First-principles data

ordered Mg<sub>0.5</sub>Zn<sub>0.5</sub>Pt<sub>3</sub> (Fm-3m), -2.4% (111) biaxial strain | BEEF-vdW | near-Fermi-level density of states (DOS, window half-width ≈ 0.2 eV) 0.933 states/eV per atom | strain-induced change in total energy 20.15 meV per atom | half-trace of the in-plane stress tensor (compression negative) -9.218 GPa
MnNbS4 (P2/m) | LDA (remark: doubtful: it relaxed to a cell whose proportions differ from the given one's by over 8%) | near-Fermi-level density of states (DOS, window half-width ≈ 0.2 eV) 0.483 states/eV per atom | spin polarisation of the electronic states near the Fermi level -32.15 % | highest spin moment of any atom 1.757 μ_B
ReMoTiSe<sub>6</sub> (Cm), (010)-plane biaxial strain: -3.6%, cell clamped out of plane | optB88-vdW | near-Fermi-level density of states (DOS, window half-width ≈ 0.2 eV) 0.250 states/eV per atom
Zn<sub>4</sub>Cu<sub>3</sub>Mn (P4/mmm) | r2SCAN (remark: doubtful: it relaxed to a cell whose proportions differ from the given one's by over 8%) | near-Fermi-level density of states (DOS, window half-width ≈ 0.2 eV) 0.303 states/eV per atom | spin polarisation of the electronic states near the Fermi level -13.87 % | highest spin moment of any atom 3.767 μ_B
Mo<sub>2</sub>NbS<sub>3</sub>Se<sub>3</sub> (P3m1) | v2-sregTM | near-Fermi-level density of states (DOS, window half-width ≈ 0.2 eV) 0.313 states/eV per atom
Pb2ZnSnTe4 (P4/mmm) | LAK | near-Fermi-level density of states (DOS, window half-width ≈ 0.2 eV) 0.127 states/eV per atom
ordered In<sub>1.5</sub>Ga<sub>0.5</sub>S<sub>2</sub>Te (Cm) | PBEsol (remark: doubtful: the average over energy may be far from the value at the Fermi level itself, and can even change the other way) | near-Fermi-level density of states (DOS, window half-width ≈ 0.2 eV) 0.084 states/eV per atom
PtIrCa<sub>2</sub>O<sub>6</sub> (P-3m1) | MS-PBEl | near-Fermi-level density of states (DOS, window half-width ≈ 0.2 eV) 0.610 states/eV per atom